A bismuth vacancy (V(Bi)) in monoclinic BaBi2B4O10 (space group P21/c, monoclinic) (crystallographic site 4e, x/a = 0.27, y/b = 0.65, z/c = 0.63) was studied in DFT-HSE06, where its transition level above valence band (+2/+1) equals 0.46 eV, its transition level below conduction band (+2/+1) equals 4.24 eV, its transition level above valence band (+1/-1) equals 1.27 eV, its transition level below conduction band (+1/-1) equals 3.43 eV, its transition level above valence band (-1/-3) equals 1.69 eV and its transition level below conduction band (-1/-3) equals 3.01 eV. Ba vacancy in BaP2 (space group P21/c) (site 2a at 0 0 0, in the growth that favours it most) was studied in r²SCAN+rVV10 with HSE06 band edges, where its formation energy with Fermi level at valence band top (charge -2) equals 2.53 eV. Within RPA+ on HSE06's orbitals, tin hopping between interstitial positions in zinc monoxide (net charge +4) (remark: r2SCAN's barrier changed by +0.32 eV from the smaller supercell to the larger, so it may not be converged in the cell's size; In r2SCAN another form that isn't compact lies up to 0.3 eV below the one that the barrier counts from; this method missed its lab check) is found to have a migration barrier (within the (0 0 1) plane) of 1.84 eV. Within DFT-HSE06, a nitrogen substitutional on oxygen (N(O)) in c-diindium trioxide is found to have a transition level above valence band (+3/+2) of 1.16 eV, a transition level below conduction band (+3/+2) of 1.44 eV, a transition level above valence band (0/-1) of 1.93 eV and a transition level below conduction band (0/-1) of 0.66 eV. monoclinic Cs2Ge2Se5(110) (space group C2/c, monoclinic) (outermost layer Se, subsurface Cs, from the bulk band edges) was studied in r²SCAN+rVV10, where its ionization potential equals 5.17 eV. cubic barium metastannate(210) (space group Pm-3m, cubic) (outermost layer half a plane of BaO, subsurface SnO2) was studied in DFT-r2SCAN, where its outer atoms move out from slab middle (Ba) equals -0.18 Å and its outer atoms move out from slab middle (O) equals -0.08 Å. Within DFT-r2SCAN, a neutral Al vacancy in γ′-Ni3Al (space group Pm-3m) (Al-rich) is found to have a formation energy of 3.66 eV. monoclinic strontium thiocyanate(100) (space group C2/c, monoclinic) (outermost layer S, subsurface C, from the bulk band edges) was studied in DFT-r2SCAN, where its electron affinity equals 2.63 eV. orthorhombic nickel aluminum boride Ni9AlB8(111) (space group Cmcm, orthorhombic) (outermost layer Ni (out of Ni3B2), subsurface Ni) was studied in DFT-r2SCAN, where its work function equals 5.03 eV. rhombohedral lithium antimony hexafluoride(0001) (space group R-3, rhombohedral) (outermost layer half a plane of Li, subsurface 3 F, from the bulk band edges) was studied in DFT-r2SCAN, where its ionization potential equals 9.88 eV. N and O on each other's sites in C14H8Cu2N6O (space group C2/c) (charge: 0) was studied in r²SCAN+rVV10, where its energy to exchange two nearby atoms equals -0.52 eV. Within PBE0, the fluorine-vacancy pair (F(O)–V(Hf)) in monoclinic hafnium zirconate (space group Pc, monoclinic) (modeled as an ordered alloy) (remark: F_O–v_Hf(+1) can rearrange into a lower defect; the host may rearrange around F_O–v_Hf(+1); F_O–v_Hf can rearrange into a lower defect; v_Hf(0) can rearrange into a lower defect; the host may rearrange around v_Hf(0); v_Hf can rearrange into a lower defect) is found to have a binding energy (positive if they attract) (F_O(+1) + v_Hf(0) → F_O–v_Hf(+1)) of 0.52 eV. A nitrogen substitutional on oxygen (N(O)) in rhombohedral BaAl2O(BO3)2 (space group R32, rhombohedral) (on the 18f position with (x, y, z) = (0.03, 0.57, 0.93)) was studied in r²SCAN with HSE06 band edges, where its unpaired electrons (charge +1) equals 2, its unpaired electrons (charge 0) equals 1 and its unpaired electrons (charge -1) equals 0.00. Within DFT-r2SCAN, rhombohedral HfZrCN(10-14) (space group R3m, rhombohedral) (outermost layer HfZrCN, subsurface HfZrCN) is found to have a mean surface energy of 1.67 J/m² and a mean tensile surface stress averaged over directions of 3.1 N/m. Within r²SCAN+U+rVV10, triclinic MnSb2F12(011) (space group P-1, triclinic) (outermost layer F, subsurface F and F) is found to have a filled surface states above valence top of 0.17 eV and a tensile surface stress averaged over directions of 0.0 N/m. Within DFT-r2SCAN, a self-trapped hole (STH) in chalcopyrite zinc silicon diarsenide (remark: no self-trapped carrier was found) is found to have a trapping energy of 0.00 eV.